Simulation summary

We ran HSE06 + spin-orbit coupling on hole carriers in hexagonal KMo$_3$S$_3$ (#176) and found that its Seebeck coefficient at 900 K (doping 1e+18 per cm³) is -2 μV/K, its Seebeck coefficient at 900 K (doping 1e+19 per cm³) is -2 μV/K and its Seebeck coefficient at 900 K (doping 1e+20 per cm³) is -3 μV/K.

When La3SbN2 (Pmmn) is calculated with HSE06 + spin-orbit coupling, the undoped Seebeck coefficient (a, 300 K) is 22 μV/K, the undoped Seebeck coefficient (a, 600 K) is 72 μV/K, the undoped Seebeck coefficient (a, 900 K) is 86 μV/K, the undoped Seebeck coefficient (b, 300 K) is -101 μV/K, the undoped Seebeck coefficient (b, 600 K) is -109 μV/K and the undoped Seebeck coefficient (b, 900 K) is -97 μV/K.